Computed values

With r2SCAN, we obtain for Cu2MgF6 [#58] (at 300 K) a lattice thermal conductivity (a) of 3.3 W/(m K), a lattice thermal conductivity (b) of 4.0 W/(m K) and a lattice thermal conductivity (c) of 6.3 W/(m K).